First-principles data

intermetallic ScHf₂ [C2/c] | r2SCAN | real part ε1 of the complex permittivity for 633 nm light 7.1 | absorptive part ε2 of the complex permittivity for 633 nm light 19
scandium cobalt aluminum silicide Sc₂CoAl₄Si₂ [I4/mmm] | r2SCAN | real part ε1 of the complex permittivity for 633 nm light 6.7 | absorptive part ε2 of the complex permittivity for 633 nm light 17
intermetallic Nb₂WAu [Cmmm] | r2SCAN | real part ε1 of the complex permittivity for 633 nm light -4.6 | absorptive part ε2 of the complex permittivity for 633 nm light 28
Sc2ZrCuO [P4/mmm] | r2SCAN | real part ε1 of the complex permittivity for 633 nm light 0.75 | absorptive part ε2 of the complex permittivity for 633 nm light 19